The bismuth impurity atom on the (111) facet of cubic Cu (copper) in Fm-3m, No. 225 (stepped (557) surface, no reconstruction, close-packed A steps separated by 12.4 Å terraces, one step-edge Cu replaced by Bi every 7.6 Å along the edge) was studied in DFT-PBEsol, where its vertical distance above the unrelaxed step edge equals 0.40 Å, its lateral offset from the unrelaxed step edge toward the lower terrace equals 0.19 Å and its shortest bismuth-copper distance equals 2.65 Å.
P atom adsorption on the (0001) surface of hexagonal Ru (ruthenium) in P63/mmc, No. 194 ((01-19) vicinal slab, no reconstruction, alternating A/B steps, avg. terrace width 10.5 Å, coverage: 1 P per 8.1 Å of step, site: hcp at B step (close-packed, triangular microfacet), P-Ru bonds: 1 edge + 2 terrace) was studied in DFT-PBEsol, where its vertical distance above the unrelaxed step edge equals 1.56 Å, its lateral offset from the unrelaxed step edge toward the lower terrace equals -1.52 Å and its shortest phosphorus-ruthenium distance equals 2.28 Å.